Task: estimate the TASK result for In₃As₂Sb [#71] (biaxially strained by +3% in the (001) plane).
Answer: density of states within about 0.2 eV of the Fermi level 0.524 states/eV per atom

Q: What does DFT-HSE06 give for Fe₂In₃ [#164] (biaxially strained by +2% in the (0001) plane)?
A: The density of states within about 0.2 eV of the Fermi level is 0.267 states/eV per atom, the spin polarisation near the Fermi level is -4.13 %, the largest spin moment on one atom is 3.059 μB, the energy relative to the unstrained cell is 5.392 meV/atom and the mean in-plane stress, positive in tension is 2.055 GPa.

Q: What does DFT-PBEsol give for BaPd2As2 [P4/mmm] (at 3 GPa)?
A: The density of states within about 0.2 eV of the Fermi level is 0.400 states/eV per atom and the enthalpy relative to the I4/mmm structure is 9.35 meV/atom.

Task: estimate the WC result for TaPt3 [Pm-3m] (-2% biaxial strain in the (110) plane).
Answer: density of states within about 0.2 eV of the Fermi level 1.118 states/eV per atom, mean Fermi velocity 2.626 10⁵ m/s, energy relative to the unstrained cell 11.20 meV/atom and mean in-plane stress, positive in tension -5.234 GPa

Task: estimate the DFT-HSE06 result for Al₃CoNi [#156] (lattice parameters set to Al₃NiPt values).
Answer: density of states within about 0.2 eV of the Fermi level 0.423 states/eV per atom, shear modulus (Hill average) 67.39 GPa, Young's modulus (Hill average) 162.7 GPa, elastic constant C11 176.9 GPa, elastic constant C12 50.97 GPa and elastic constant C13 45.55 GPa

Q: What does DFT-PBEsol give for Ta₂Pt₂SiGe [#6]?
A: The density of states within about 0.2 eV of the Fermi level is 0.356 states/eV per atom.

Q: What does HSE03 give for B8 beryllium telluride?
A: The density of states within about 0.2 eV of the Fermi level is 0.112 states/eV per atom.

Q: What does DFT-PBEsol give for NiRu₃Co₂ [#38] (biaxially strained by +4.5% in the (100) plane)?
A: The density of states within about 0.2 eV of the Fermi level is 1.317 states/eV per atom, the spin polarisation near the Fermi level is -8.70 %, the largest spin moment on one atom is 1.284 μB, the energy relative to the unstrained cell is 69.16 meV/atom and the mean in-plane stress, positive in tension is 18.65 GPa.

Q: What does DFT-r2SCAN give for Zr6RuC [P-1]?
A: The density of states within about 0.2 eV of the Fermi level is 0.630 states/eV per atom.

Q: What does DFT-PBEsol give for Co₅Al [#189] (4 GPa)?
A: The density of states within about 0.2 eV of the Fermi level is 1.267 states/eV per atom, the spin polarisation near the Fermi level is -63.01 %, the largest spin moment on one atom is 1.364 μB, the magnetocrystalline anisotropy (positive for an easy axis) is 0.000 meV/atom, the magnetocrystalline anisotropy per volume (positive for an easy axis) is 0.001 MJ/m³ and the orbital moment of the most magnetic element is 0.064 μB.

Q: What does r2SCAN+rVV10 give for Ti₂SiSbTe₂ [#115] (lattice parameters set to Ti₂SiAsTe₂ values)?
A: The density of states within about 0.2 eV of the Fermi level is 0.406 states/eV per atom.

Task: estimate the DFT-r2SCAN result for ZnMn₂CrO₆ [#146].
Answer: density of states within about 0.2 eV of the Fermi level 0.209 states/eV per atom, spin polarisation near the Fermi level 100 % and largest spin moment on one atom 3.323 μB

Task: estimate the MS0 result for T′-phase lanthanum cuprate (biaxially strained by -0.8% in the (100) plane).
Answer: density of states within about 0.2 eV of the Fermi level 0.103 states/eV per atom

Q: What does DFT-PBEsol give for aluminum [#223] (remark: doubtful)?
A: The density of states within about 0.2 eV of the Fermi level is 0.370 states/eV per atom.

Task: estimate the DFT (LDA) result for Ba₂TaO₄ [#139].
Answer: density of states within about 0.2 eV of the Fermi level 0.310 states/eV per atom

Q: What does DFT-r2SCAN give for AgPtAu₆ [#139] (biaxially strained by +2.25% in the (110) plane) (remark: doubtful)?
A: The density of states within about 0.2 eV of the Fermi level is 0.288 states/eV per atom and the energy relative to the unstrained cell is 5.849 meV/atom.

Q: What does vdW-DF3-opt1 give for TaW₆Ru [#123]?
A: The density of states within about 0.2 eV of the Fermi level is 0.723 states/eV per atom.

Task: estimate the WC result for WVPd₄ [#123].
Answer: density of states within about 0.2 eV of the Fermi level 0.914 states/eV per atom

Task: estimate the DFT-PBEsol result for RePd₅ [#65] (biaxially strained by -2.4% in the (001) plane).
Answer: density of states within about 0.2 eV of the Fermi level 0.958 states/eV per atom, energy relative to the unstrained cell 17.73 meV/atom and mean in-plane stress, positive in tension -8.341 GPa

Q: What does DFT-PBEsol give for Ni3Sn-type Ti₃In (-0.5% [11̄00] uniaxial strain)?
A: The density of states within about 0.2 eV of the Fermi level is 0.993 states/eV per atom, the energy relative to the unstrained cell is 0.307 meV/atom and the uniaxial stress, positive in tension is -0.652 GPa.

Q: What does DFT-r2SCAN give for LuZnSn₂ [#129]?
A: The density of states within about 0.2 eV of the Fermi level is 0.375 states/eV per atom.

Task: estimate the DFT-HSE06 result for AuSn₄P₂ [#12].
Answer: density of states within about 0.2 eV of the Fermi level 0.254 states/eV per atom

Task: estimate the DFT-r2SCAN result for Mo₂Al₃ [#139].
Answer: density of states within about 0.2 eV of the Fermi level 0.467 states/eV per atom

Task: estimate the OFR2 result for BaCaN4 [C2].
Answer: density of states within about 0.2 eV of the Fermi level 0.459 states/eV per atom

Q: What does DFT-PBEsol give for Cr₄CN [#119]?
A: The density of states within about 0.2 eV of the Fermi level is 0.896 states/eV per atom.

Task: estimate the DFT-r2SCAN result for Y₆Te₂S [#12] (remark: doubtful: the cell's symmetry or starting geometry may have kept it from a lower structure).
Answer: density of states within about 0.2 eV of the Fermi level 1.116 states/eV per atom

Task: estimate the DFT-r2SCAN result for Ta₃HgN [#63] (lattice parameters set to Ta₃ZnN values).
Answer: density of states within about 0.2 eV of the Fermi level 0.396 states/eV per atom

Task: estimate the DFT-PBEsol result for U₂OsC₂ [#139] (biaxially strained by +2.4% in the (001) plane).
Answer: density of states within about 0.2 eV of the Fermi level 1.598 states/eV per atom, largest spin moment on one atom 0.101 μB, energy relative to the unstrained cell 19.87 meV/atom and mean in-plane stress, positive in tension 8.984 GPa

Task: estimate the optB88-vdW result for Hf3NbCN2 [Imm2] (+1% uniaxial strain along [001], other dimensions held).
Answer: density of states within about 0.2 eV of the Fermi level 0.441 states/eV per atom

Q: What does DFT-PBEsol give for FeTlAl [#107] (lattice parameters set to FeGeAl values)?
A: The density of states within about 0.2 eV of the Fermi level is 0.602 states/eV per atom and the mean Fermi velocity is 1.753 10⁵ m/s.

Q: What does DFT-r2SCAN give for CrRh₅ [#123] (+2.4% [100] uniaxial strain)?
A: The density of states within about 0.2 eV of the Fermi level is 1.122 states/eV per atom, the energy relative to the unstrained cell is 9.361 meV/atom and the uniaxial stress, positive in tension is 9.392 GPa.

Task: estimate the DFT-PBEsol result for Re₃Pt [#221] (lattice parameters set to Mn₃Pt values).
Answer: density of states within about 0.2 eV of the Fermi level 0.723 states/eV per atom and mean Fermi velocity 5.972 10⁵ m/s